Simulation summary

We ran rev-vdW-DF2//r2SCAN+rVV10 on the reaction Al(OiPr)2* + F* + iPrOH(g) → Al(OiPr)3* + HF(g) at the added Al atom (originally bonded to 5 F) on α-AlF3(01-12) with one added AlF3 unit (1.92 nm² cell) (remark: not checked against measurements) and found that its reaction energy of the ligand uptake step is 0.29 eV.